* Sc3TiN4 in Cmmm, interstitial Ni: DFT-r2SCAN binding energy of an extra nickel atom to the host lattice -4.46 eV, volume occupied by a single inserted Ni atom 17.9 Å³, change in total magnetization of the cell upon insertion of one Ni atom 0.00 μB
* Ba2SrIn2O6 in I4/mmm: G0W0 from r²SCAN (with r²SCAN's spin-orbit coupling added) computed lowest direct G₀W₀ quasiparticle gap including SOC 3.31 eV, computed difference between the direct and fundamental band gaps (G0W0+SOC) 0.70 eV
* CaY in R-3m: r²SCAN+rVV10 shear modulus μ 16 GPa, Young's modulus E 41 GPa
* Ra3Sc2O6 in I4/mmm: DFT-HSE06 computed bandgap energy 3.3 eV
* Ni4FeS4 in I-42m: DFT-r2SCAN highest magnetic moment on any atom 2.57 μB, saturation magnetisation μ_0M_s 0.00 T, abs((N_↑ − N_↓)/(N_↑ + N_↓)) at EF 73 %, magnetic energy difference ΔE = E_other − EFM (lowest-energy other order) 18 meV per magnetic atom
* rocksalt strontium telluride: DFT-r2SCAN crystal density 4.74 g/cm^3, energy relative to competing phases -338 meV per atom, cohesive energy per atom 4.07 eV/atom; vs observed: density = 4.83 g/cm³ (rock-salt), cohesive energy = 165 kcal/mol
* Sr4IrZn3 in Pm: DFT-r2SCAN crystal density 5.19 g/cm^3, energy relative to competing phases 15 meV per atom, cohesive energy per atom 2.60 eV/atom, density of states at the Fermi level 0.57 per eV per atom
* La4Rh7Bi6 in Im-3m: DFT-r2SCAN shear modulus μ 42 GPa, Young's modulus E 110 GPa
* Sc2Ta2C3 in C2/m, (101) surface: DFT-r2SCAN surface energy γ 2.0 J/m^2
* ordered ZnSe0.875S0.125 in F-43m, P replacing Se: the study of a defect (r²SCAN, against HSE06's band edges) defect formation energy (DFE) with EF at the center of the band gap, under defect-favoring growth conditions 0.45 eV, defect formation energy at mid-gap on the lowest-energy site under the most favorable growth conditions 0.45 eV
* LaCuCdP2 in P3m1: DFT-r2SCAN crystal density 5.85 g/cm^3, energy relative to competing phases 5 meV per atom, cohesive energy per atom 3.97 eV/atom
* ScSiI in P-3m1: r²SCAN+rVV10 ΔEf -1.0 eV/atom